Calculated properties

Calculations on trigonal CdSiAsI in No. 156 with rev-vdW-DF2 yield a density of 4.527 g/cm³, a mean distance to the nearest neighbour of 2.643 Å, a lattice constant a of 4.581 Å, a lattice constant c of 13.82 Å and a mean distance from the I site to its 3 nearest neighbours of 2.914 Å.